Ba4Cd3O4S3 (space group P63mc) / DFT-r2SCAN / magnetic moment per atom: 0.0 Bohr magnetons per atom
Mg1 Na2 Si1 (space group P6_3/mmc, no. 194) / DFT-PBE / enthalpy of formation: 0.0 eV per atom